Simulation summary

An I_Te center in PtTe (No. 166) (1 in every 26 substituted) was studied in r2SCAN (remark: doubtful: it includes the strain energy of another functional's geometry), where its substitutional energy equals 0.44 eV.
A Cl_Se center (site 1 of 4) in S2Se2TaW (No. 6) (1 in every 8 substituted) was studied in rev-vdW-DF2, where its substitutional energy equals 0.23 eV.
Within r2SCAN+D3(BJ)-ATM+SOC, a Ga_Sn center (next to 6 S) in S6Se4Sn5 (No. 8) (1 in every 10 substituted) (remark: doubtful: it includes the strain energy of another functional's geometry) is found to have a substitutional energy of 0.86 eV.
Within PBEsol, an Ag_Ir center in CuIr2Mg3 (No. 12) (1 in every 8 substituted) is found to have a substitutional energy of 0.08 eV.
Within r2SCAN, a Hg_Ga center in GaPt2Ti3 (No. 123) (1 in every 4 substituted) is found to have a substitutional energy of 1.16 eV.
Pd substituting for Cu (next to 4 Cr and 8 Pt) in CrPt4Cu3 (C2/m) (1 in 12) was studied in MACE-MPA-0 (machine-learned potential), where its substitutional energy equals 0.25 eV.
Ga substituting for Si (next to 4 C) in Sn2Si3C2Ge3 (I-4m2) (1 in 15) was studied in r2SCAN, where its substitutional energy equals -1.00 eV.
A Cr_V center in Cu3Pd4V (No. 51) (1 in every 4 substituted) was studied in PBEsol (remark: doubtful), where its substitutional energy equals 0.64 eV.